[r2SCAN meta-GGA] trigonal Ba3Mg2Au4Zn2 in P-3m1: unscreened plasma energy of the conduction electrons = 3.73 eV, unscreened plasma energy (minimum over polarisation directions) = 3.20 eV, lowest plasmon energy = 7.88 eV, localised surface plasmon Q factor (−ε_1/ε_2) for 633 nm light = 0.69, percentage of solar radiation absorbed by an opaque slab = 34 %, VLT (10 nm film) = 32 %
[r2SCAN meta-GGA] tetragonal Ca2NiRuSi2 in P-4m2: volume-normalized absorption cross section of a small nanosphere in water (400–700 nm) = 23 μm²/μm³, volume-normalized absorption cross section of a small nanosphere in water (700–1350 nm) = 5.8 μm²/μm³
[r2SCAN meta-GGA] monoclinic Sc8PdZn2 in C2/m: Sc 3d PDOS at E_F (states/eV/Sc atom) = 0.90, Pd 4d PDOS at E_F (states/eV/Pd atom) = 0.37, Zn 3d PDOS at E_F (states/eV/Zn atom) = 0.020
[r2SCAN meta-GGA] tetragonal Ca4Rh2Ag in I4/mmm: atomic volume = 24.3 Å³/atom
[r2SCAN meta-GGA] monoclinic Y4FeAl in C2/m: E_form = -0.08 eV/atom
[r2SCAN meta-GGA] hexagonal BaPt6B2 in P6/mmm: elastic constant C11 = 237 GPa, elastic constant C12 = 132 GPa, elastic constant C13 = 94.9 GPa, elastic constant C33 = 357 GPa, elastic constant C44 = 21.1 GPa
[r2SCAN meta-GGA] orthorhombic SrYPdSe3 in Cmcm: L* = 55, colour parameter a* = 0.00, b* (CIELAB color) = -6, metric chroma C*_ab = 6
[r2SCAN meta-GGA] orthorhombic SrHf4N6 in Cmcm: Hf–N nearest-neighbor distance = 2.00 angstrom, Sr–N nearest-neighbor distance = 2.49 angstrom
[r2SCAN meta-GGA] NpPd3 in Pm-3m: net spin moment = 0.00 Bohr magnetons per atom
[r2SCAN+U] triclinic Ni2Mn3Sb(PO4)6 in P1: elastic constant C24 = 27.0 GPa, elastic constant C25 = -10.5 GPa, elastic constant C26 = -21.7 GPa, elastic constant C34 = 6.1 GPa, elastic constant C35 = 25.3 GPa, elastic constant C36 = -4.6 GPa
[HSE06 hybrid DFT] triclinic C11H10N2O4 in P-1: calculated bandgap energy = 3.91 eV
[r2SCAN+rVV10 shifted to the HSE06 gap] C11H11N3O3 in P21: refractive index for 589 nm light polarised parallel to the b-axis = 1.74, refractive index along the a axis at 589 nm = 1.97, n(589 nm, E ⊥ ab) = 2.42
[r2SCAN+U] V6O13 in C2/m: interband ε_2 at 0.5 eV = 1.9, interband ε_2 at 0.75 eV = 1.4, interband ε_2 at 1 eV = 5.2, interband ε_2 at 1.25 eV = 6.3, interband ε_2 at 1.5 eV = 4.2, interband ε_2 at 2 eV = 3.2
[r2SCAN+rVV10] monoclinic SrCa5Bi6 in P2/m: reflectance dip wavelength = 430 nm, reflectivity at the dip = 30 %
[r2SCAN meta-GGA] ScAu5Zn6 in Immm: Sc 3d PDOS at E_F (states/eV/Sc atom) = 0.87, Au 5d PDOS at E_F (states/eV/Au atom) = 0.064, Zn 3d PDOS at E_F (states/eV/Zn atom) = 0.006
[r2SCAN meta-GGA] rhombohedral PaTi6Sn4 in R-3m: atomic volume = 20.2 Å³/atom